Computed values

r2SCAN gives Rh2In5 (C2/m) a shortest interatomic distance of 2.667 angstrom.

MACE-MPA-0 (machine-learned potential) predicts that TaNbW4 (P-3m1) has a cell volume per atom of 16.7 A^3/atom.

HISS predicts that a (010)-oriented TiBi2 surface (Fddd) (7.6 Å film) has an electronic density of states near the Fermi level (within about 0.2 eV) of 0.513 states/eV per atom.

PBEsol predicts that Cs2AgCuBr5Cl (I4mm) has an E_mix (ref. Cs2AgCuBr6 and Cs2AgCuCl6, both I4/mmm) of 1.784 meV per atom.

HSE06 predicts that a (100) film of SrAu2Al2 (about 9 Å thick (on the ordered crystal's own axes), with Ge for the outermost Al) (remark: doubtful) has an electronic density of states near the Fermi level (within about 0.2 eV) of 0.406 states/eV per atom.

PBEsol gives ordered In0.2Al0.8N (I-4) a G_VRH of 102.6 GPa, an aggregate Young's modulus Y (VRH) of 260.0 GPa, an elastic constant C11 of 295.7 GPa, an elastic constant C12 of 113.2 GPa and an elastic constant C13 of 147.8 GPa.

HSE06 predicts that a (010)-oriented Hf6CN5 surface (Cmmm) (20.4 Å film) (remark: doubtful: it includes the strain energy of another functional's geometry) has a specific surface energy of 1.43 J/m^2.

HSE06 predicts that Cd_Te^{0} (next to 4 Cd) in Cd3ZnSe2Te2 (Pmm2) (32-atom cell) has a calculated largest energy gap near the Fermi level of 0.752 eV and a calculated energy of the lowest unoccupied state relative to the highest occupied state of 0.752 eV.

r2SCAN gives Bi_Ge (next to 2 Ge and 2 Sn) in ordered Sn0.5Ge0.5 (Cm) (1 in 18) an electronic density of states near the Fermi level (within about 0.4 eV) of 0.126 states/eV per atom.

HSE06 gives ordered W0.5Mo0.5O3 (Pm) (remark: doubtful) an orientationally averaged effective hole mass (harmonic average) of 1.624 m_0.

rVV10 gives a neutral Ti-on-Zr antisite (site 2 of 2) in Zr2TiSn2Se10 (P3m1) (45-atom cell, from the pure elements) a formation energy of 0.90 eV.

PBEsol gives Na2CdBr2Cl2 (Cmmm) a compression modulus of 18 GPa.

r2SCAN predicts that Be_Al (next to 2 As and 2 P) in Ga4Al3P3As4 (Cm) (1 in 6) has a unit-cell parameter a of 28.05 angstrom, a b of 3.910 angstrom, a lattice parameter c of 5.545 angstrom, an average distance from the dopant site to its 4 nearest neighbors of 2.253 angstrom and a relative change in mean atomic volume of -1.984 %.

HSE06 predicts that Ge_Si in MgCu2SiTe4 (I-42m) (1 in 4) has a calculated largest energy gap near the Fermi level of 1.164 eV and a calculated energy of the lowest unoccupied state relative to the highest occupied state of 1.164 eV.

PET-MAD-S 1.6 (machine-learned potential) predicts that Mg2PdAl (P6_3/mmc) has a compression modulus of 81 GPa.

LDA predicts that a (100)-oriented NbRhPtCu surface (I-4m2) (7.8 Å film) (remark: doubtful: it includes the strain energy of another functional's geometry) has a specific surface energy of 2.91 J/m^2.

r2SCAN gives the (100) surface of θ-Al2O3 (C2/m) (11.5 Å film) an E_vac − E_CBM of 1.94 eV. In the lab, Al2O3 (phase not stated) shows an electron affinity of 1.35 eV.

HSE06 predicts that the (010) surface of CaMg2Cu2 (C2/m) (8.1 Å film) has an electronic density of states near the Fermi level (within about 0.2 eV) of 0.431 states/eV per atom.

mBEEF predicts that a sheet of TeAsCl (P63mc) (3 layers) (remark: doubtful) has a WF of 7.51 eV.

MACE-MPA-0+D3(BJ) (machine-learned potential) predicts that V_S^{0} (site 4 of 4) in Cd4ZnS4Te (Imm2) (30-atom cell, from the pure elements) has a formation energy of 3.00 eV.

LDA predicts that a (100) film of Sc5HfN4 (about 13 Å thick (on the ordered crystal's own axes), with Bi for the outermost Sc) has a WF of 3.98 eV.

HSE06 gives V_Pt^{0} in La2Ir2Pt2P3 (I-4m2) (36-atom cell) an electronic density of states near the Fermi level (within about 0.4 eV) of 0.256 states/eV per atom.

PET-OMAD-S (machine-learned potential) gives V_Al^{0} in Mg3Pt3Al2 (P6_3/mcm) (32-atom cell, from the pure elements) a formation energy of 2.23 eV.

PBEsol gives Cd_Fe in gamma-iron (1 in 27) (remark: doubtful) a substitutional energy of 1.72 eV.

r2SCAN predicts that a neutral Co-on-Fe antisite in MnFe2Co2Ni7 (P-4m2) (48-atom cell) has an electronic density of states near the Fermi level (within about 0.4 eV) of 0.601 states/eV per atom, a spin polarization around the Fermi energy of -50.12 %, a total magnetization of the cell of 69.91 μB and a maximum local spin moment of 3.546 μB.

optB88-vdW predicts that a (001)-oriented TiPd2 surface (I4/mmm) (17.2 Å film) has an electronic density of states near the Fermi level (within about 0.2 eV) of 0.867 states/eV per atom.

HSE06 gives Ge_As (next to 4 Ga) in Ga5Al3N6As2 (P3m1) (1 in 6) (remark: doubtful) a substitutional energy of 0.38 eV.

PBEsol predicts that As_Bi (12-fold site) in Ba5Bi2O2 (P4/mmm) (1 in 8) has a substitutional energy of 0.25 eV.

PBEsol predicts that N_O (next to 2 Sc and 1 Ta) in Sc2TaNbO8 (Immm) (12.5% N) has a total magnetization of the cell of 1 μB and a maximum local spin moment of 0.500 μB.

PBEsol gives a (010)-oriented ordered AlP0.5Sb0.5 surface (Pmc2_1) (14.2 Å film) an ionisation energy of 4.66 eV.

r2SCAN+D3(BJ) predicts that v_O^{0} (site 2 of 4) in W2TiVO8 (Imm2) (36-atom cell) has an electronic density of states near the Fermi level (within about 0.4 eV) of 0.301 states/eV per atom, a spin polarization around the Fermi energy of 16.30 %, a total magnetization of the cell of 3.641 μB and a maximum local spin moment of 1.478 μB.

OFR2 gives AuAg2In (I-4m2) an electronic density of states near the Fermi level (within about 0.4 eV) of 0.301 states/eV per atom.